Ca₂Ge₂Te₃Se (Pm) was studied in PBEsol, where its ΔE_f equals -0.9 eV per atom.
Within PBEsol, WSi₂C₃ (P6₃mc) is found to have a ΔE_f of 0.1 eV per atom.
Within HSE06, HfMo₃Zr₂C₂N₄ (Amm2) is found to have a ΔE_f of -0.7 eV per atom.
ZrNb₃N₄ (I4/mmm) was studied in r²SCAN+SOC, where its ΔE_f equals -1.3 eV per atom.